Simulation summary

Q: What does PBEsol on HSE06 geometries give for an Al-for-Ga substitution neighboring a N self-interstitial (Al_Ga–N_i) in wurtzite gallium(III) nitride (charge +1, spin 1, about Cs symmetry, nucleus: Ga with 4 N at 1.90 to 1.98 Å, 2.68 Å from the atom with the most spin)?
A: The nuclear quadrupole coupling constant (NQCC) of gallium-69 is 44.7 MHz and the spin-up minus spin-down electron count in the atom's Voronoi cell is 0.039 electrons.